DFT results

Q: What does r2SCAN+rVV10 give for SrHg(110) on a LaCuO3(10-14) substrate?
A: The work of separation is 3.47 J/m², the shortest nearest-neighbor distance across the interface is 2.35 angstrom and the work function of SrHg minus that of LaCuO3 is -3.01 eV.

Task: estimate the r2SCAN+rVV10 result for lead sulfide (110) on a lead sesquioxide (10-1) substrate.
Answer: work of separation 0.89 J/m², shortest nearest-neighbor distance across the interface 2.42 angstrom and interface dipole (ID) -0.37 eV

Task: estimate the r2SCAN+rVV10 result for indium germanate (010) on a Mg4Ta2O9(0001) substrate.
Answer: work of separation 1.71 J/m², shortest nearest-neighbor distance across the interface 1.90 angstrom and interface dipole (ID) 1.73 eV

Task: estimate the r2SCAN+rVV10 result for Nb3B4(011) on a strontium(0001) substrate.
Answer: work of separation 2.56 J/m², shortest nearest-neighbor distance across the interface 2.64 angstrom and work function of Nb3B4 minus that of Sr 2.70 eV